Computed values

CsO3 (space group P21/c), (001) surface, 3.9 Å film by DFT-PBEsol (remark: doubtful: the cells may differ in a second way, such as a distortion that only some of them made, so their differences needn't come from the stated change) -> conduction band minimum below the vacuum level 3.53 eV